MgZrNi2Bi2 [I-42d] by PBEsol+DMFT -> maximum long-time d-shell magnetic moment in the paramagnetic phase 0.015 Bohr magnetons
V4CP2N [P-3m1], point defect Va_{N}⁰, 32-atom cell, from the pure elements by MACE-MPA-0 (machine-learned potential) -> formation enthalpy 1.9 eV